With r²SCAN, we obtain for NbRuAs (space group F-43m) a formation enthalpy of -0.60 eV per atom. With r²SCAN, we obtain for C15 NpIr2 a formation enthalpy of -0.72 eV per atom. With r²SCAN, we obtain for V6WGe (space group Amm2) a formation enthalpy of -0.17 eV per atom. With r²SCAN, we obtain for La3YPt8 (space group R3m) a formation enthalpy of -1.16 eV per atom. With r2SCAN+rVV10, we obtain for LiAg2AsBr6 (space group R3) a formation enthalpy of -0.68 eV per atom. With r2SCAN+rVV10, we obtain for RbAgOsCl6 (space group P1) a formation enthalpy of -1.04 eV per atom. With r2SCAN+rVV10, we obtain for PbIn2PaBr8 (space group P2/m) a formation enthalpy of -1.16 eV per atom. Calculations on LiMgInMo3O12 (space group P-1) with r²SCAN yield a formation enthalpy of -2.25 eV per atom.